Simulation summary

compound	symmetry	case	method	remark	electron effective mass [m_e]	measured
2H-ZnSe	-	uniaxial strain ε = -1.5% along [11$\bar{2}$0]	HSE	-	0.13	unstrained ZnSe (zincblende, F-43m): electron mass = 0.17 m_e (300 K, density-of-states)
C$_4$H$_8$N$_{10}$O$_8$	P$\bar{1}$, #2	-	LDA	doubtful	3.57	-